Computed values

At the r2SCAN+rVV10 level, the reaction H* + H* → H2(g) (recombinative desorption) at the two atoms of one dimer (Ge-H and Sn-H) on H-covered Ge(001)-2×1 (2.56 nm² cell) (remark: not checked against measurements; the surface rearranged as it relaxed) shows a reaction energy (to the separated products) of 1.03 eV, a reaction energy (to the adsorbed products, before desorption) of 0.97 eV and a desorption energy of the gaseous product of 0.06 eV.
According to optB88-vdW//rev-vdW-DF2, the reaction CH$_3$CHCH* → CH$_3$CCH* + H* on Ru/Si-terminated CsCl-type RuSi(110) (remark: not checked against measurements) has a reaction energy (each species adsorbed separately) of 0.47 eV.
At the RPBE//rev-vdW-DF2 level, the reaction TaBr* → Ta* + Br* on Si-terminated TaSi2(10-12) (remark: this method puts whole depositions too far uphill) shows a reaction energy (each species adsorbed separately) of 1.39 eV.
According to r2SCAN+rVV10//rev-vdW-DF2, the reaction star-C4* → CCC* + C* on Si-terminated IrSi(011) (axes b < a < c) (star-C4: three bare carbon atoms around a fourth) (remark: not checked against measurements) has a reaction energy (each species adsorbed separately) of 0.30 eV.
According to r2SCAN+rVV10, the reaction B-C + H2O → B-OH + H-C of one molecule with one B-C bond in amorphous SiBCN with 8% H (modelled as Si28B24N54C8H10) (lowest found in a search over such bonds) (remark: this method missed its lab check on reaction energies; the glass is a bond-switching model; this glass's gap and easiest reactions may be those of defects) has a reaction energy (from the free gas and the empty glass, negative if favourable) of -2.55 eV.
At the rev-vdW-DF2 level, hydrogen loss from EtCp on Rh(111) (EtCp_ad → cyclo[C(CHCH$_3$)CHCHCHCH]_ad + H_ad) (remark: not checked against measurements) shows a reaction energy (each species adsorbed separately) of -0.46 eV.
According to RPBE//rev-vdW-DF2, the Langmuir–Hinshelwood step cyclo[C(CH$_2$CH$_3$)(O)CHCHCHCHCH](a) + O(a) → cyclo[C(CH$_2$CH$_3$)(O)CCHCHCHCH](a) + OH(a) over Mo(321) (remark: not checked against measurements) has a reaction energy (each species adsorbed separately) of 0.73 eV.
At the r2SCAN+rVV10//rev-vdW-DF2 level, the O*-assisted transformation of Ru(acac)3* into Ru(CH$_3$C(O)CHC(CH$_2$)O)(acac)2* and OH* on Ru(10$\bar{1}$5) (acac: acetylacetonate) (remark: this method puts whole depositions too far uphill) shows a reaction energy (each species adsorbed separately) of -0.46 eV.
According to optB88-vdW//rev-vdW-DF2, the reaction SiH2Cl2* → SiH2Cl* + Cl* on Si-terminated HfSi(210) (axes b < c < a) (remark: not checked against measurements) has a reaction energy (each species adsorbed separately) of -0.59 eV.
At the r2SCAN+rVV10 level, the reaction O-H* + MoCl5 → O-MoCl4* + HCl at a full inhibitor layer of ethanol (bound by EtOH + OH* → C2H5O* + H2O; 5.9 per nm²), less one molecule per cell, on a-HfO$_2$ with an OH site density of 6.7 sites/nm² (1.19 nm² cell) (remark: not checked against measurements; one patch of a glass that a learned potential made; the separated products may be too high) shows a reaction energy (from the separated reactants to the separated products) of 0.24 eV.
According to rev-vdW-DF2 on r2SCAN+rVV10 geometries, the reaction Si-N + H2O → Si-OH + H-N of one molecule with one Si-N bond in hydrogenated amorphous silicon carbon nitride (SiCN:H) with 39 at.% H (model composition Si$_{36}$N$_{22}$C$_{28}$H$_{54}$) (at one 1.79 Å bond picked for a low product, with the attacked Si bonded to 4 N, and the leaving N to 3 Si at angles of 112° and 127° to the bond) (remark: the same calculation in r2SCAN+rVV10 missed its lab check on reaction energies; the glass is a bond-switching model) has a reaction energy (from the free gas and the empty glass, negative if favourable) of -1.43 eV.
At the r2SCAN+rVV10//rev-vdW-DF2 level, the reaction SiCl* + H* → HCl* + Si* on Ir(111) (remark: not checked against measurements) shows a reaction energy (each species adsorbed separately) of 1.87 eV.
At the r2SCAN+rVV10//rev-vdW-DF2 level, dissociation of adsorbed TaCl$_3$ into TaCl$_2$* and Cl* on Al-terminated Al$_3$Ta(110) (remark: this method puts whole depositions too far uphill) shows a reaction energy (each species adsorbed separately) of 0.09 eV.
According to rev-vdW-DF2//r2SCAN+rVV10, the reaction O-H* + O-Ti(OiPr)3* → (O)2Ti(OiPr)2* + iPrOH (later ligand exchange; following O-H* + Ti(OiPr)4 → O-Ti(OiPr)3* + iPrOH; the grafted Ti is bonded to one O and one OH of the surface) on hydroxylated anatase TiO2(001), with 4.7 terminal OH per nm² (1.28 nm² cell) (remark: not checked against measurements) has a reaction energy (to the separated products) of 1.32 eV, a reaction energy (to the separated products, at the best site found) of 0.54 eV, a reaction energy (to the adsorbed products, before desorption) of 0.08 eV and a desorption energy of the gaseous product of 1.24 eV.
According to r2SCAN+rVV10, the etch step XeF2(g) → 2 F (each on 1 Si) + Xe (on 1 Ni) (XeF2 breaking its Xe-F bond) on bare NiSi(010) slab (Miller indices referred to the Pnma cell with b shortest) (1.13 nm² cell) (remark: not checked against measurements; the surface is metastable, as it has a lower form) has a reaction energy (from the separated reactants to the product) of -8.26 eV.
According to rev-vdW-DF2 on r2SCAN+rVV10 geometries, the reaction Si-O + H2O → Si-OH + H-O of one molecule with one Si-O bond in organosilicate glass (SiCOH) with two methyl groups to three Si (modelled as Si27C18O45H54) (at one 1.62 Å bond picked as typical, with the attacked Si bonded to 3 O and 1 C, and the leaving O to 2 Si at an angle of 150° to the bond) (remark: the same calculation in r2SCAN+rVV10 missed its lab check on reaction energies; the glass is a bond-switching model) has a reaction energy (from the free gas and the empty glass, negative if favourable) of 0.12 eV.